DFT results

Q: What does GGA-PBE give for AgAuHgS$_4$Si (space group I$\bar{4}$)?
A: The mean electron mass is 0.09 m_e.

Task: estimate the GGA-PBEsol result for O$_6$Si$_2$Ti (space group C2) (constrained to the Si$_2$GeO$_6$ lattice) (remark: doubtful).
Answer: mean electron mass 4.38 m_e

When O2Si (amorphous) is measured, the electron mass is 0.5 m_e (film, tunnelling effective mass, thermally grown thin oxide, Fowler-Nordheim tunnelling).
Q: What does GGA-PBE give for quartz (O$_2$Si) (space group P3$_2$21)?
A: The mean electron mass is 1.37 m_e.

Task: estimate the GFN1-xTB (tight binding) result for a sheet of W2SSe3 (+1.6% uniaxial strain in its plane, at right angles to a shortest lattice vector).
Answer: mean electron mass 0.44 m_e